DFT results

When Nb3WSe4S4 in No. 1 is calculated with PBE+D3(BJ), the average nearest-neighbor distance around Nb (CN = 6) is 2.525 Å.
We ran DFT (PBEsol) on HfNb2C3 in No. 71 and found that its average nearest-neighbor distance around Nb (CN = 6) is 2.243 Å.
When HfZr4TaNbN7 in No. 8 is calculated with DFT (PBE), the average nearest-neighbor distance around Nb (CN = 6) is 2.280 Å and the average nearest-neighbor distance around Ta (CN = 6) is 2.233 Å.
When TaNbO5 in No. 31 is calculated with DFT (PBEsol), the average nearest-neighbor distance around Nb (CN = 6) is 2.000 Å.
We ran DFT (PBEsol) on Hf2Nb3CN4 in No. 8 and found that its average nearest-neighbor distance around Nb (CN = 6) is 2.229 Å.
When V2TaNbO8 in No. 6 is calculated with DFT-LDA, the average nearest-neighbor distance around Nb (CN = 6) is 2.017 Å.
We ran DFT (PBEsol) on Ta3NbV2AsP5 in Cm and found that its average nearest-neighbor distance around Nb (CN = 6) is 2.522 Å and its average nearest-neighbor distance around V (CN = 6) is 2.438 Å.
When Y2TaNbO8 in Immm is calculated with DFT (PBE), the average nearest-neighbor distance around Nb (CN = 6) is 2.025 Å.